DFT results

compound	symmetry	functional	lowest zone-center optical phonon frequency (negative if imaginary) [1/cm]
Mg2SiGeP4	I-4	r²SCAN	124.0